Formula	Case	Theory	Remark	Length of the new C-Si bond in the product [Å]	Length of the new Ga-Si bond in the product [Å]
otherwise clean Si(001)-2×1	reaction Ga(CH3)2* → GaCH3* + CH3* (decomposition of an adsorbed fragment; the group's CH3 moves to a surface Si atom that is three or more bonds from its site, and its Ga atom bonds to a surface Si atom that is two bonds from its site) at the two atoms of one dimer (Si-Ga(CH3)2 and Si-CH3), 2.36 nm² cell	r2SCAN+rVV10	a state with two lone dangling bonds may have a lower, spin-polarized form	1.88	2.47